Calculated properties

The etch step *RuF5 + *F → RuF6(g) (the Ru is an adatom, and takes F from the terrace) on Ru(0001) with 4.0 F per nm² on its terrace (1.01 nm² cell) was studied in r²SCAN+rVV10 (remark: not checked against measurements), where its ΔE_rxn with the product adsorbed in its lowest-energy form found equals 1.25 eV. Within optB88-vdW//rev-vdW-DF2, the bond scission of adsorbed CHNH2 that gives CHNH* and H* on molybdenum (321) (remark: not checked against measurements) is found to have a reaction energy relative to isolated adsorbed species, without coadsorbate interactions of -1.04 eV.